First-principles data

r2SCAN+rVV10 gives the etch step (*N)2(*NH)SnF + HCl(g) → (*N)2SnClF···*NH2 (HCl adding across the Sn-N back bond (to *NH); Sn in place of the reacting Si atom) on β-Si3N4(0001) slab capped with 6.0 NH2/nm² and 6.0 NH/nm² (computational cell spanning 1.50 nm² in the surface plane) (remark: charges from the smooth valence density) a total Bader charge of the atoms that came from the gas (after the step, with any gaseous product gone) of -0.14 e. r2SCAN+rVV10 predicts that the etch step F2(g) → F (on 1 O) + F (on 1 Sn) (F2 breaking its F-F bond) on pristine rutile SnO2(110) (computational cell spanning 1.29 nm² in the surface plane) (remark: sensitive to the slab's thickness; charges from the smooth valence density) has a total Bader charge of the gas-derived atoms in the adsorbed product state of -0.86 e. r2SCAN+rVV10 predicts that the reaction ZnEt2 → ZnEt* + Et* (dissociative adsorption) on bare GaN(10-10) (calculated in a cell of 0.99 square nanometers) (remark: charges from the smooth valence density) has a total Bader charge of the atoms that came from the gas, with the products adsorbed of 0.15 e. r2SCAN+rVV10 gives the etch step SOCl2(g) → Cl (on 2 La) + SOCl (on 1 La and 1 O), with the surface's La-O formed (SOCl2 breaking its S-Cl bond) on unpassivated hexagonal La2O3(0001) (computational cell spanning 1.20 nm² in the surface plane) (remark: the saddle covers only a later part of the step; charges from the smooth valence density) a total Bader charge of the gas-derived atoms at the transition state of -0.37 e. r2SCAN+rVV10 gives the etch step HF(g) → F (on 1 Al) + H (on 1 O), with the surface's O-Al and O-Al parted (HF splitting its H-F bond, starting over Al and O) on a-Al2O3 with 7.2 F atoms/nm² (computational cell spanning 1.11 nm² in the surface plane) (remark: one patch of a glass that a learned potential made; the surface is metastable, as it has a lower form; charges from the smooth valence density) a total Bader charge of the gas-derived atoms at the transition state of -0.08 e and a total Bader charge of the gas-derived atoms in the adsorbed product state of -0.14 e.